Calculated properties

Q: What does r2SCAN+rVV10 give for LiAc3GeTe3 in I4132?
A: The formation energy per atom is -1.52 eV/atom.

Task: estimate the r2SCAN+rVV10 result for KLaAuAs in P4/mmm.
Answer: crystal density 6.04 g cm⁻³, decomposition energy ΔEd (compound minus competing phases) 238 meV per atom and atomisation energy per atom 3.82 eV/atom

Q: What does r2SCAN+rVV10 give for rhombohedral RhSc3S6 in R3?
A: The compression modulus is 99 GPa.

Q: What does r2SCAN meta-GGA give for orthorhombic Mo2Ca3O9 in Pnma?
A: The total magnetic moment per atom is 0.00 μ_B/atom.

Task: estimate the r2SCAN meta-GGA result for orthorhombic Sn2HfO6(100) surface in Pmma.
Answer: IP 7.63 eV

Task: estimate the r2SCAN+U result for the (01-1) surface of SrZnMn(PO4)2 in P-1.
Answer: cation-site H2O adsorption energy -0.86 eV, cation-site NH3 adsorption energy -0.81 eV and E_ads(H2O) − E_ads(NH3) on a metal or metalloid ion -0.05 eV

Q: What does r2SCAN meta-GGA give for La4Cu3Si3I in P-6m2?
A: The compression modulus is 67 GPa.

Task: estimate the r2SCAN meta-GGA result for rhombohedral La5Ba2As3S4 in R-3m.
Answer: compression modulus 65 GPa